Calculated properties

MACE-MPA-0 (machine-learned potential) predicts that Sr2Bi2O2Se3 in C2/m (under biaxial strain of +1.5% in the (001) plane) has an E_strain of 3.131 meV/atom and an avg. in-plane stress (+ = tension) of 1.278 GPa.